First-principles data

Within r²SCAN on r²SCAN+rVV10 geometries, a Hf atom (bonded to 4 N, and to 2 O of the surface) of intact adsorbed Hf(NMe2)4 on hydroxylated monoclinic HfO2(001), with 7.6 bridging OH per nm² (coverage 0.95 per nm²) (remark: at best metastable, as a reacted form is lower) is found to have a Bader effective charge of hafnium in the ground state of 2.47 e, a Hf Bader charge (core-hole state, incl. hole charge) of 2.48 e and an adsorbate Bader electron gain in the core-hole state (overstates charge transfer) of 0.25.
Within r²SCAN+rVV10//rev-vdW-DF2, CCHCHCHC/D0_23-ZrAl3(110) (Al-terminated) (remark: the same calculation in rev-vdW-DF2 missed its lab check) is found to have a ΔE_f [CH4(g)/H2(g) reference] of 7.10 eV.
the SiH3N(CH3)2 adsorbate on the Si termination of NbSi2(10-12) with an existing CH3 adlayer (7.8 CH3 nm⁻²) (1.53 nm² cell) was studied in r²SCAN+rVV10//rev-vdW-DF2 (remark: the same calculation in rev-vdW-DF2 missed its lab check on clean surfaces; the surface itself rearranges; an adsorbed state may be short-lived; it may split as it lands; may include a further rebuilding of the surface; it binds differently on the clean surface), where its ΔE_ads relative to the clean surface (positive = weaker adsorption) equals 1.46 eV.
A surface Ti atom (bonded to 8 Si, and to S of the adsorbate; level with the adsorbate-free surface's top heavy atom) beside intact adsorbed COS on bare C54-TiSi2(001) (coverage 0.64 per nm²) was studied in RPBE ΔSCF on r²SCAN+rVV10 geometries (remark: its lab check passed, but had no case like this; the thin slab distorts; the surface is metastable, as it has a lower form; partly dissociated, with a bond stretched by over 18%; its calibration, in a metal, may not carry over), where its Ti 2p3/2 core-level binding energy relative to E_F (calibrated against one experimental peak) equals 453.85 eV.
Within ωB97M-V//ωB97X-D3(BJ), the gas-phase protolysis Pt(OH)Cl(CO)2 + H2O → Pt(OH)2(CO)2 + HCl (remark: this method missed its lab check on transition metals' reaction enthalpies) is found to have a heat of reaction ΔH at 298 K of 89.0 kJ/mol, a reaction Gibbs free energy (T = 100 °C, p = 1 bar) of 89.1 kJ/mol, a reaction Gibbs free energy (T = 200 °C, p = 1 bar) of 89.0 kJ/mol, a reaction Gibbs free energy (T = 300 °C, p = 1 bar) of 88.8 kJ/mol and a reaction Gibbs free energy (T = 400 °C, p = 1 bar) of 88.5 kJ/mol.
Within r²SCAN+rVV10, the isolated Ta adatom on Os(0001) at an A step (square microfacet) (remark: this method missed its lab check on metal adatoms) is found to have a step-foot adsorption energy, E_ads = E(slab+atom) − E(slab) − E(atom) of -9.577 eV.
Within PBEsol ΔSCF on r²SCAN+rVV10 geometries, an F atom (bonded to Ti of the surface; one of 2 alike) of reacted NF3 (split into NO (with O from the slab, with no bond to the surface) and 3 × F (on Ti)) on hydroxylated anatase TiO2(001) at a terminal OH coverage of 4.7 nm⁻² (coverage 0.78 per nm²) (remark: not checked against measurements; the real surface's full reconstruction is left out; other products may be lower) is found to have an E_B(F 1s) − E_B(F 1s, F bonded to N in NF3 gas) of -4.88 eV.
diffusion of the pair of substitutional Ti and a vacancy on Al sites along the Σ5 (310)[001] symmetric tilt grain boundary in L12 Al3Sc was studied in PBEsol (remark: not checked against measurements; not relaxed in its magnetic state), where its migration barrier along the easiest direction, referenced to bulk equals 0.67 eV and its migration barrier in the easiest direction minus the bulk's, plus the segregation energy equals -1.76 eV.